Formula; Case; Method; Remark; Total energy minus that of the AbBcBbA BaAcAaB stacking [meV per unit cell]
bilayer of WSiGeN4 (N-Si-N-W-N-Ge-N from the bottom) midway between AbBcBbA BaAcAaB and AbBcBbA CbBaBbC stacking; site letters run upward through the stack, cations lowercase and anions uppercase; HSE06-D3(BJ) on r2SCAN+rVV10 geometries; "not checked against measurements; sensitive to the layer spacing, which this method didn't relax"; 52.50